Simulation summary

Formula, Symmetry, Case, Method, Remark, Result
D022 Ga3Nb, -, "+1.5% biaxial strain in the (001) plane, other dimensions held", DFT-PBEsol, doubtful, intraband plasma frequency ω_p (E ∥ ab) 2.174 eV
HfTi3B8, P6/mmm, -, PET-OMAD-S (machine-learned potential), -, elastic stiffness c44 229.3 GPa; highest zone-center phonon frequency of the computed cell 889.3 cm-1; enthalpy of mixing ΔH_mix from the P6/mmm end members TiB2 and HfB2 18.13 meV per atom; ν_VRH 0.114; polycrystalline longitudinal elastic wave velocity v_l 9.097 km/s; aggregate shear-wave velocity V_S 6.003 km/s